[PBEsol+SOC] ZrTe3 [P21/m, #11]: SC transition temperature (mu star = 0.10) = 0.24 K, SC transition temperature (mu star = 0.16) = 0.00 K
[r2SCAN] NiAs-type AuSn: SC transition temperature (mu star = 0.10) = 1.2 K, SC transition temperature (mu star = 0.16) = 0.42 K
[r2SCAN] ZrCuGeAs [P4/nmm, #129]: SC transition temperature (mu star = 0.10) = 0.00 K, SC transition temperature (mu star = 0.16) = 0.00 K
[PBEsol+SOC] CoTe2 [P-3m1, #164]: SC transition temperature (mu star = 0.10) = 1.1 K, SC transition temperature (mu star = 0.16) = 0.28 K
[r2SCAN] ThNi2H2 [P6/mmm, #191]: SC transition temperature (mu star = 0.10) = 2.2 K, SC transition temperature (mu star = 0.16) = 0.76 K
[r2SCAN] HfCuSiAs [P4/nmm]: SC transition temperature (mu star = 0.10) = 0.00 K, SC transition temperature (mu star = 0.16) = 0.00 K
[r2SCAN] Rb2Au3 [Immm, #71]: SC transition temperature (mu star = 0.10) = 0.00 K, SC transition temperature (mu star = 0.16) = 0.00 K
[r2SCAN] Mg2Ga [P-62c, #190]: SC transition temperature (mu star = 0.10) = 0.94 K, SC transition temperature (mu star = 0.16) = 0.22 K
[r2SCAN] LaMg2Sb2 [P-3m1]: SC transition temperature (mu star = 0.10) = 0.66 K, SC transition temperature (mu star = 0.16) = 0.14 K
[PBEsol+SOC] Ca2MgPt2 [Immm, #71]: SC transition temperature (mu star = 0.10) = 0.00 K, SC transition temperature (mu star = 0.16) = 0.00 K
[PBEsol+SOC] BaCuIn2Sn [I4mm, #107]: SC transition temperature (mu star = 0.10) = 0.45 K, SC transition temperature (mu star = 0.16) = 0.00 K
[r2SCAN] BaPd2P2 [P4/mmm, #123]: SC transition temperature (mu star = 0.10) = 0.17 K, SC transition temperature (mu star = 0.16) = 0.00 K
[r2SCAN] Pd3Te2 [R32]: SC transition temperature (mu star = 0.10) = 0.00 K, SC transition temperature (mu star = 0.16) = 0.00 K
[r2SCAN] Y3AlC3 [Pmma, #51]: SC transition temperature (mu star = 0.10) = 0.41 K, SC transition temperature (mu star = 0.16) = 0.00 K
[r2SCAN] LaYZn2Ge2 [P63/mmc]: SC transition temperature (mu star = 0.10) = 0.00 K, SC transition temperature (mu star = 0.16) = 0.00 K
[r2SCAN] Sr2Cu6P5 [I4/mmm, #139]: SC transition temperature (mu star = 0.10) = 0.36 K, SC transition temperature (mu star = 0.16) = 0.00 K